{"formula": "orthorhombic AgF2", "xc": "r2SCAN", "largest altermagnetic splitting [eV]": 0.16, "mean altermagnetic splitting [eV]": 0.030, "lead of the best altermagnetic order over the best other [meV per magnetic atom]": 1.6}